First-principles data

rVV10 gives a sheet of CoBr2 (P-3m1) (4 layers) an ionisation energy of 6.17 eV. MACE-MPA-0 (machine-learned potential) predicts that Ga substituting for Pb (site 2 of 2) in Pb3O4 (Pbam) (1 in 12) has a substitution energy E_sub of -0.94 eV.